Simulation summary

r2SCAN predicts that tetragonal copper gold aluminum selenide (CuAuAl2Se4) (I-4) (remark: doubtful: the cell and its end members may not have kept one structure) has a mixing enthalpy with respect to I-42d CuAlSe2 and I-42d AuAlSe2 of 2.374 meV per atom.